Cu on free-standing pristine graphene under +2% biaxial strain (tensile) | RPBE on r²SCAN+rVV10 geometries (remark: not checked against measurements) | cross-layer diffusion barrier starting at the landing site: 8.27 eV
atomic chlorine (one atom) on a freestanding monolayer h-BN nanosheet with a single B-site vacancy | r²SCAN+rVV10 (remark: r2SCAN+rVV10 missed the one such barrier measured) | barrier height for translocation through the sheet starting from where it lands: 2.37 eV | energy of the penetration transition state with respect to the isolated atom: -0.02 eV | energy relative to ½ Cl2 (at the transition state for passing through): 1.26 eV | energy relative to an adatom on the pristine sheet (at the transition state for passing through): 0.61 eV
one Co atom on free-standing graphene with a V_1 defect (single C vacancy) | HSE06+rVV10 on r²SCAN+rVV10 geometries (remark: not checked against measurements; leaving the opening costs more) | cross-layer diffusion barrier starting at the landing site: 3.08 eV
Al adatom on a free-standing 1H-WSe2 monolayer with two neighbouring V_Se2 column vacancies, top and bottom Se missing in each | HSE06+rVV10 on r²SCAN+rVV10 geometries (remark: not checked against measurements; leaving the opening costs more) | cross-layer diffusion barrier starting at the landing site: 0.48 eV | penetration barrier through the sheet from the most stable site: 0.69 eV